| crystal | space group | method | calculated band gap [eV] | observed |
|---|---|---|---|---|
| LiVSi2N4 | P63/mmc, hexagonal | DFT-HSE06 | 0.41 | - |
| BaNbCN | P4/nmm, tetragonal | DFT-r2SCAN | 0.00 | - |
| CuZn7Ge7TaO24 | P1, triclinic | DD-r²SCANH with spin-orbit coupling | 2.41 | - |
| ordered Sr0.75Ca0.25Se | Cmmm, orthorhombic | DFT-HSE06 | 3.02 | - |
| Hf26Ta4W2C19N13 | P4/mmm, tetragonal | DFT-r2SCAN | 0.00 | - |
| MgGeTeO6 | P42nm, tetragonal | r²SCAN+rVV10 | 2.00 | - |
| Nb2MoSb | P42/mmc, tetragonal | DFT-r2SCAN | 0.00 | - |
| N-Nb2O5 | C2/m, monoclinic | DD-RSH-CAM with spin-orbit coupling | 4.01 | Nb2O5 (amorphous): band gap = 3.4 eV |
| Rb2CuNbTe4 | Fddd | DFT-HSE06 | 1.78 | - |
| Sc2Mo3O12 | P2/c | DFT-HSE06 | 4.09 | - |
| Ag8Zn15Al8Sn2Te31 | P1, triclinic | HSEsol | 0.42 | - |
| Pt4In | Cmmm, orthorhombic | DFT-r2SCAN | 0.00 | - |
| BaTa2O3(PO4)2 | R-3m | DFT-HSE06 | 4.35 | - |
| LiMgScTeO6 | P1, triclinic | DFT-HSE06 | 5.29 | - |
| Sc4Se3SCl4 | Pm, monoclinic | DD-RSH-CAM with spin-orbit coupling | 3.85 | - |
| LiBeGaAs2 | P-4m2, tetragonal | DFT-r2SCAN | 1.26 | - |
| YZrAs | P4/nmm, tetragonal | DFT-r2SCAN | 0.00 | - |
| Bi4Ga5Rh3O18 | P2, monoclinic | DFT-HSE06 | 2.43 | - |
| La4TiO4Se4 | C2/m, monoclinic | DFT-HSE06 | 1.49 | - |
| ReAl2Si | P42/mnm, tetragonal | DFT-HSE06 | 0.90 | - |
| CuZn2GaTe4 | P2221, orthorhombic | DFT-HSE06 | 1.43 | - |
| Cr3Ti2WO16 | P21/m, monoclinic | DFT-HSE06 | 2.88 | - |
| YSc3C3 | P213 | DFT-HSE06 | 1.16 | - |
| Zr2NbN3 | P-3m1, trigonal | DFT-PBEsol | 0.00 | - |
| AuV13Mo14O77 | R3, rhombohedral | DFT-HSE06 | 2.31 | - |
| MgWO4·H2O | P21/c, monoclinic | DFT-r2SCAN | 5.26 | - |
| NaTi5O4 | R3m | r²SCAN+rVV10 | 0.00 | - |
| Bi3AsO6 | P21, monoclinic | G0W0 with spin-orbit coupling | 3.07 | - |
| MoO3 | P-62m, hexagonal | G0W0 with spin-orbit coupling | 3.43 | MoO3 (α, Pnma): band gap = 3.1 eV |
| Bi4Nb10TcTeO36 | P-1, triclinic | DFT-HSE06 | 2.40 | - |
| Ca16HgTi15O48 | P-1 | r²SCANh | 1.55 | - |
| MgZnGa2S5 | Pm | DFT-HSE06 | 1.95 | - |